Crystal; System; Theory; Remark; log10 of the equilibrium fractional coverage by the intact molecule at 250 °C, ignoring reactions
amorphous Al2O3 with 7.2 OH per nm²; "bis(ethylcyclopentadienyl)ruthenium adsorbed on a full inhibitor layer of aniline (bound by aniline + OH* → C6H6N* + H2O; 4.5 per nm²), less one molecule per cell,, 1.11 nm² cell, gas at 10 Pa"; transition-state theory on rev-vdW-DF2//r²SCAN+rVV10; "not checked against measurements; crowded by its periodic images; one patch of a glass that a learned potential made; the slab has a lower form; with estimated vibrations"; -8.8